Computed values

Formula, Symmetry, System, Functional, Remark, Result
glassy As2Se3, -, "reaction As-As + H2O → As-OH + H-As of one molecule with one As-As bond, at one 2.57 Å bond picked as typical, with the attacked As bonded to 2 Se and 1 As, and the leaving As to 2 Se and 1 As at angles of 96° and 97° to the bond, in the product", r2SCAN+rVV10, a learned potential made the glass, partial charge of the attacked arsenic from Bader analysis 1.00 e; QTAIM charge of the leaving As atom 0.61 e; QTAIM charge of the molecule's O atom -1.22 e; partial charge (Bader) on the transferred H -0.22 e
"amorphous Si3N4 with 4.3 NH2 and 4.3 NH per nm², carrying the product of RuO4 → RuO4* (with new covalent bonds)", -, "reaction RuO2(μ-O)2* + H2 → RuHO(OH)(μ-O)2*, surface cell area 1.16 nm²", rev-vdW-DF2//r2SCAN+rVV10, not checked against measurements; its edge-sharing tetrahedra may be unusually reactive; one patch of a glass that a learned potential made; the precursor's own reaction is doubtful; the slab has a lower form, "reaction energy with the products still adsorbed and the surface annealed, referenced to the separated reactants -0.26 eV"
hexagonal ZnO (P63mc) with H substituting for 2.78% of the O atoms (1.2×10²¹ cm⁻³), -, "neutral impurities periodically arranged on sites of 3m symmetry, undoped crystal's r2SCAN cell dimensions, no spin-orbit interaction", DFT (r2SCAN), "the same calculation in HSE06 missed its lab check; another form is close in energy, and other methods may prefer it", "computed energy gap change of the dopant-free host with an equal number of excess electrons in a homogeneous neutralizing background -0.025 eV; absorption-edge upshift ΔE (undoped host + jellium, same electron concentration n) 1.335 eV; electron effective mass from the plasma frequency (undoped host in jellium, same n) 0.469 m₀; intraband plasma frequency of the pure host at equal electron doping with a homogeneous neutralizing background 1.86 eV"
CH3OH adsorbed on Ir(211) precovered with 1.6 hfac per nm², -, "1.82 nm² cell, hfac: hexafluoroacetylacetonate", rev-vdW-DF2, -, shortest O–Ir bond length between adsorbate and surface 2.18 Å; largest C-H bond length inside the adsorbate 1.10 Å; carbon–oxygen bond length in the adsorbate 1.46 Å; oxygen–hydrogen bond length in the adsorbate 0.98 Å
vacant O site near the boundary between non-crystalline HfO2 and non-crystalline InGa3Zn2O8, -, "z = 2.6 Å into a-InGa3Zn2O8 (z = 0 at interface 2), bonding neighbors: 1 Ga, 1 In, 1 Zn", hybrid DFT (HSE06), one site in one model; a metastable level; the glass itself may hold the carrier; this method missed its lab check; includes rebonding, "unrelaxed trap level (+1 → 0, initial-state geometry) above the valence band top of amorphous InGa3Zn2O8 3.38 eV; ionic relaxation energy in charge state 0 after a vertical transition from charge state +1 1.00 eV; unrelaxed trap level (0 → +1, initial-state geometry) above the valence band top of amorphous InGa3Zn2O8 0.73 eV; ionic relaxation energy in charge state +1 after a vertical transition from charge state 0 1.64 eV; configuration-coordinate difference ΔQ between the +1 and 0 charge states 10.6 amu^½ Å"
bare W(110), -, "N atom (in C8H23N4Ti; bonded to 2 C and Ti) of reacted Ti(NMe2)4 (split into C8H23N4Ti (on W) and H (on W)), coverage 0.88 per nm²", r2SCAN ΔSCF on r2SCAN+rVV10 geometries, "its lab check passed, but had no case like this; other products may be lower; the hole is probably overscreened in this small cell; a charge-transfer final state, so the main line may lie higher", "binding energy of the N 1s photoemission line (zero at the Fermi level, calibrated using one measured line) 398.23 eV"
clean Ru(0001) vs. a-Si3N4 bearing 4.3 NH2/nm² and 4.3 NH/nm², -, "initial uptake of tricarbonyl(2,3-dimethylbutadiene)ruthenium after the inhibitor acetic acid (100 Pa; a layer with a one-molecule gap in each cell wherever it stays), p_precursor = 10 Pa", transition-state theory on r2SCAN+rVV10 (no better than guessing on published processes), "this method missed its lab check on sticking probabilities; first steps on ideal surfaces, not a film's selectivity; one patch of a glass that a learned potential made; the limits are for a further step that takes 1 s or no time; the slab has a lower form; this approach missed its lab check on selectivity; uptake on Ru(0001) is rough; uptake on Si3N4 is rough", "log10 uptake-rate ratio, Ru(0001) over Si3N4, at 150 °C (lower bound) -6.4; log10 uptake-rate ratio, Ru(0001) over Si3N4, at 250 °C (lower bound) -5.2; upper limit of log10 of the uptake rate on Ru(0001) over that on Si3N4 at 150 °C -5.0; upper limit of log10 of the uptake rate on Ru(0001) over that on Si3N4 at 250 °C -4.2"
the gas-phase dissociative ionization e⁻ + WOI → WI⁺ + O + 2 e⁻, -, -, B2GP-PLYP-D3(BJ)//ωB97X-D3(BJ), not checked against measurements, thermochemical onset at 0 K 15.20 eV
"capacitor at V = 0 (film: wurtzite Al0.67Sc0.33N (0001), both electrodes: TiN (111) with Ti termination)", -, "8 cation planes thick, ordered alloy with zigzag chains of the rarer cation, rock-salt TiN strained to fit the film, abrupt single-domain model, with 1/3 N removed for each outermost cation at its top interface, polarized toward the top interface, planes counted from the interface that the polarization points away from", r2SCAN+rVV10, not checked against measurements; the electrode is strained by up to 5.6%, out-of-plane component of the cation–anion relative polar displacement for cation layer 7 0.50 Å
monoclinic ZrO2, P21/c, "N-vacancy pair (N_O–V_O), charge 0, spin 1/2, on the O site with 4 Zr at a mean 2.21 Å and the O site with 3 Zr at a mean 2.09 Å, about C1 symmetry, nucleus: N with 4 Zr at 2.09 to 2.24 Å, part of the defect, 4.41 Å from the atom with the most spin", hybrid DFT (HSE06), -, ¹⁴N isotropic hyperfine coupling constant 0.86 MHz; axial part b of the ¹⁴N hyperfine interaction (A∥ = a_iso + 2b) 1.51 MHz; CQ(¹⁴N) -0.62 MHz; electric field gradient asymmetry parameter 0.88; spin density integrated over the atom's Voronoi cell 0.052 electrons; p-orbital spin population in the atom's PAW sphere 0.009 electrons
bare TiN(100) surface, -, "C atom (bonded to 2 H, C and Ga, and to Ti of the surface; one of 2 alike) of intact adsorbed GaEt3, θ = 0.86 nm⁻²", r2SCAN ΔSCF on r2SCAN+rVV10 geometries, not checked against measurements; the hole is probably overscreened in this small cell, "core-level C 1s binding-energy shift (relative to C bonded to 2 H, C and Ga in gaseous GaEt3, after adding the adsorbate-free surface's work function) -2.09 eV; final-state (screening) part of the C 1s shift (relative to C bonded to 2 H, C and Ga in gaseous GaEt3, after adding the adsorbate-free surface's work function) -2.00 eV"
LaScO3 with the perovskite structure, -, "(001) film coherently strained by +1% in plane, P21/m, pseudocubic frame with a ≤ b, monodomain at 0 K and fixed strain", DFT-PBEsol, not checked against measurements, ⟨εs⟩ 33.3; static relative permittivity along the film normal 30.1; εa(0) 34.1; static dielectric constant along b 35.7; c-axis static κ 30.1